First-principles data

[Ta(C₂H₄O₂)(OH)₃(H₂O)] in water, distorted octahedral, singlet, ligand bound by 2 alcohol O; ligand, in any protonation state: ethylene glycol
functional: ωB97M-V/SMD//B3LYP-D4 with no outer waters
lowest Wiberg bond order from Ta to the ligand's alcohol O: 0.75
highest Wiberg bond order from Ta to the ligand's alcohol O: 0.81
lowest Wiberg bond order from Ta to hydroxide: 0.84
highest Wiberg bond order from Ta to hydroxide: 0.91
Wiberg bond order from Ta to water: 0.26